| Compound | Symmetry | Case | Method | Remark | Result | measured |
|---|---|---|---|---|---|---|
| MoIr3 | P63/mmc | Mn substituting for Ir, 1 in 18 | hybrid DFT (HSE06) | - | density of states within about 0.4 eV of the Fermi level 0.428 states/eV per atom | - |
| CoFe | - | (110) slab, roughly 8 angstroms thick | DFT (r2SCAN) | - | work function 4.93 eV | - |
| NbNi2Sn(110) slab | Fm-3m, cubic | d_slab = 6.5 Å | hybrid DFT (HSE06) | - | density of states within about 0.2 eV of the Fermi level 0.675 states/eV per atom | - |
| Rh5PtAl6 | Cmmm, orthorhombic | V_Al^0 center (next to 6 Al, 1 Pt and 7 Rh), 36 atoms per supercell | DFT (PBEsol) | - | density of states within about 0.4 eV of the Fermi level 0.278 states/eV per atom | - |
| YSc4 | I4/mmm, tetragonal | V_Y^0 center, 25-atom simulation cell, Y-rich chemical potentials | MACE-MPA-0 (machine-learned potential) | - | formation energy 1.34 eV | - |
| RaPdO2 | Cmcm, orthorhombic | V_Pd^0 center, 32 atoms per supercell | DFT (r2SCAN) | doubtful: the moment doesn't fit the electron count, so bands are partly filled on this k-mesh | net spin moment of the cell 1.26 μB; largest spin moment on one atom 0.264 μB | - |
| Pd6AuZn2 | - | (010) film, about 11 Å thick ({001} on the underlying tetragonal axes), with Cu for the outermost Pd | DFT (r2SCAN) | - | density of states within about 0.2 eV of the Fermi level 0.355 states/eV per atom | - |
| Si7Ge2Sn5 | Cm | - | HSEsol | - | computed widest gap near the Fermi level 0.308 eV; computed gap between filled and empty levels 0.308 eV | - |
| wurtzite cadmium(II) oxide | - | - | DFT (r2SCAN) | - | formation energy -1.18 eV/atom | CdO (monteponite, Fm-3m): formation enthalpy -61.7 kcal/mol (298 K) |
| CoPt3Ni3(11-20) slab | R3m, rhombohedral | d_slab = 6.6 Å | GAM | - | net magnetic moment 0.80 μB/atom | - |
| Rh2ZnIn2(100) slab | P4/mbm, tetragonal | d_slab = 9.8 Å | r²SCAN+SOC | - | work function 4.28 eV | - |
| GaAlNP | Cm, monoclinic | S_P center (site 2 of 3), sublattice concentration 1/9 | DFT (LDA) | doubtful: it includes the strain energy of another functional's geometry | substitution energy -0.67 eV | - |
| BaPbRhGe2 | Fmm2, orthorhombic | - | BEEF-vdW | - | volume 24.9 Å³/atom | - |
| SrPdBi2O6 | R3 | Pt substituting for Pd, 1 in 4 | DFT (r2SCAN) | doubtful: the cells may differ in a second way, such as a distortion that only some of them made, so their differences needn't come from the stated change | lattice constant c 14.98 Å; change in volume per atom 1.353 % | - |
| Ti2Ni | Fd-3m, cubic | Lu_Ti center (14-fold site), sublattice concentration 1/16 | N12 | doubtful: it includes the strain energy of another functional's geometry | substitution energy 0.40 eV | - |
| TlCdSbCl6(11-20) slab | P312, trigonal | d_slab = 10.2 Å | DFT (PBEsol) | - | ionization energy 6.68 eV | - |
| Li2PtAl(110) slab | F-43m, cubic | d_slab = 10.6 Å | DFT (PBEsol) | - | density of states within about 0.2 eV of the Fermi level 0.353 states/eV per atom | - |
| Mg8LaSb6(11-20) slab | R-3, rhombohedral | d_slab = 8.1 Å | DFT (LDA) | - | work function 4.20 eV | - |
| Ba2P | Cmce | Sr substituting for Ba, 1 in 16 | hybrid DFT (HSE06) | doubtful: the cells may differ in a second way, such as a distortion that only some of them made, so their differences needn't come from the stated change | density of states within about 0.4 eV of the Fermi level 0.427 states/eV per atom | - |
| Y2PTe | R3m, rhombohedral | Zr_Y center (3-fold site), sublattice concentration 1/14 | hybrid DFT (HSE06) | - | density of states within about 0.4 eV of the Fermi level 0.352 states/eV per atom | - |
| Mn6Ge2P | P-62m | (10-10) surface, 16.4 Å film | HSEsol | - | computed band gap 0.00 eV | - |
| RuIrCu(101) slab | P4/nmm, tetragonal | d_slab = 10.4 Å | HISS | doubtful: it includes the strain energy of another functional's geometry | surface energy 2.76 J/m2 | - |
| AuAg | P-6m2 | (11-20) surface, 5.7 Å film | WC | - | density of states within about 0.2 eV of the Fermi level 0.360 states/eV per atom | - |
| ordered Hf0.5Zr0.5S2 | - | V_Zr^0 center in a sheet, 24 atoms per supercell | DFT (PBEsol) | - | computed widest gap near the Fermi level 1.049 eV; computed gap between filled and empty levels 1.049 eV | - |
| V2CS(11-20) slab | R-3m, rhombohedral | d_slab = 6.1 Å | DFT (r2SCAN) | doubtful | surface energy 1.95 J/m2 | - |
| Ti4AgAl5 | P4/mmm, tetragonal | - | hybrid DFT (HSE06) | - | density of states within about 0.2 eV of the Fermi level 0.481 states/eV per atom | - |
| TiSn2S2Te2Se2 | C2/m, monoclinic | - | DFT (LDA) | - | density of states within about 0.4 eV of the Fermi level 0.365 states/eV per atom | - |
| neptunium(III) chloride(0001) slab | P63/m, hexagonal | d_slab = 8.4 Å | DFT (PBEsol) | - | electron affinity 4.57 eV | - |
| BaTiS4(001) slab | C2/c, monoclinic | d_slab = 5.6 Å | r²SCAN+D3(BJ) | - | surface energy 0.33 J/m2 | - |
| Y4SiPTe2 | P2/m, monoclinic | V_Y^0 center (next to 2 P, 1 Si and 3 Te), pure-element reservoirs, 32-atom supercell | PET-OMat-S (machine-learned potential) | - | formation energy 3.45 eV | - |
| Ti7NbN8 | R-3m | - | AM05 | - | density of states within about 0.4 eV of the Fermi level 0.424 states/eV per atom | - |
| BaSrPt2Ga2(11-20) slab | P-3m1, trigonal | d_slab = 10.9 Å | hybrid DFT (HSE06) | - | work function 3.07 eV | - |